| compound | space group | system | functional | remark | result |
|---|---|---|---|---|---|
| GaZnIrTi | F-43m | (110) face, 8.6 Å film | r2SCAN | - | work function φ 4.52 eV |
| SrNi2ZnF8 | Cmmm | - | PBEsol | - | E_form -2.30 eV/atom |
| Ni3PtCo2 | Amm2 | (010) face, 5.1 Å film | HSE06 | doubtful: the run may have ended in a false, metastable or unconverged electronic or spin state | N(E) within ~0.2 eV of E_F 0.213 states/eV per atom; electron spin polarization in an energy window around E_F -1.09 %; largest local spin magnetic moment μ_spin 2.318 μB |
| Sc2InSe | R-3m | (11-20) surface, 5.4 Å film | LDA | - | N(E) within ~0.2 eV of E_F 0.887 states/eV per atom |
| Al4Pd3AgSr2 | P-4m2 | - | r2SCAN | - | atomic volume 20.5 Å³/atom |
| Zr3Se2 | I4/mmm | (100) face, 7.3 Å film | HSE06 | - | N(E) within ~0.2 eV of E_F 0.766 states/eV per atom |
| Zr8N2O3 | C2/m | - | vdW-DF-cx | - | calculated bandgap energy 0.00 eV |
| SnNiCoZr | F-43m | (110) face, 6.6 Å film | HSE06 | doubtful: it includes the strain energy of another functional's geometry | E_surf 1.56 J/m2 |
| In4Sr2O7N | P1 | far pair | PBEsol | - | net μ_spin per cell 2 μB; largest local spin magnetic moment μ_spin 0.660 μB; pair interaction energy (negative = attractive) 0.001 eV |
| NaAcPo2 | R-3m | - | HSEsol | - | calculated bandgap energy 1.97 eV |
| AgLaSrTe3 | P21/m | - | PET-OMat-S+D3(BJ) (machine-learned potential) | - | incompressibility 37 GPa |
| NaNiAsO4 | P-1 | neutral O interstitial, 42-atom cell | LDA | - | net μ_spin per cell 12 μB; largest local spin magnetic moment μ_spin 1.546 μB |